Computed values

PBEsol ΔSCF on r²SCAN geometries predicts that an O(i)-Mg(Si) pair in 4H-silicon carbide (4H polytype, charge -2, on the Si site with 4 C at 1.88 to 1.89 Å and the C site with 4 Si at 1.88 to 1.90 Å, atom: Mg with 1 O at 1.89 Å and 4 C at 2.06 to 2.18 Å, part of the defect) (remark: such values missed their lab check, which had only other elements; the frozen core may make Mg's shifts 10 to 20% too large) has a core-level Mg 2p binding-energy shift (relative to Mg on Si's site at charge -2) of 0.23 eV.

PBEsol ΔSCF on r²SCAN geometries predicts that an O(P)-Mg(In) pair in ZB indium phosphide (charge 0, atom: Mg with 1 O at 2.09 Å and 3 P at 2.57 Å, part of the defect) (remark: such values missed their lab check, which had only other elements; one k-point can split like atoms by about 0.3 eV; the frozen core may make Mg's shifts 10 to 20% too large) has a core-level Mg 2p binding-energy shift (relative to Mg on In's site at charge -1) of 0.98 eV.

HSE06 ΔSCF on r²SCAN geometries predicts that an O(As)-Mg(Ga) pair in zinc blende gallium arsenide (F-43m) (charge -2, atom: Mg with 1 O at 1.99 Å, 3 As at 2.69 to 2.74 Å and 1 Ga at 2.87 Å, part of the defect) (remark: such values missed their lab check, which had only other elements; one k-point can split like atoms by about 0.3 eV; the frozen core may make Mg's shifts 10 to 20% too large) has a core-level Mg 2p binding-energy shift (relative to Mg on Ga's site at charge -1) of 0.40 eV.

r²SCAN ΔSCF predicts that a W(In)-Mg(In) pair in bixbyite indium oxide (charge +2, on the In site with 6 O at 2.18 Å and the In site with 6 O at 2.13 to 2.23 Å, atom: Mg with 6 O at 2.04 to 2.51 Å, part of the defect) (remark: such values missed their lab check, which had only other elements; the frozen core may make Mg's shifts 10 to 20% too large) has a core-level Mg 2p binding-energy shift (relative to Mg on In's site at charge -1) of 1.30 eV, an initial-state part of the Mg 2p shift (relative to Mg on In's site at charge -1) of 1.29 eV and a final-state (screening) part of the Mg 2p shift (relative to Mg on In's site at charge -1) of 0.01 eV.